Zn2SeTe (I-42d)
functional: DFT-LDA
elastic constant C13: 50.60 GPa
elastic constant C33: 86.93 GPa
elastic constant C44: 39.08 GPa
Poisson's ratio (Hill): 0.301
isotropic aggregate V_P: 4.196 km/s
polycrystalline shear wave velocity: 2.237 km/s

TeAsBr (P3m1)
functional: DFT-LDA
elastic constant C13: 19.86 GPa
elastic constant C33: 41.74 GPa
elastic constant C44: 18.28 GPa
Poisson's ratio (Hill): 0.249

CdSc2O4 (P-42m)
functional: DFT (PBEsol)
elastic constant C13: 63.29 GPa
elastic constant C33: 84.34 GPa
elastic constant C44: 27.65 GPa
Poisson's ratio (Hill): 0.369

Mg3ZnSe2Te2 (R3m)
functional: DFT (PBEsol)
elastic constant C13: 29.20 GPa
elastic constant C33: 74.28 GPa
elastic constant C44: 13.53 GPa
Poisson's ratio (Hill): 0.339
isotropic aggregate V_P: 4.034 km/s
polycrystalline shear wave velocity: 1.990 km/s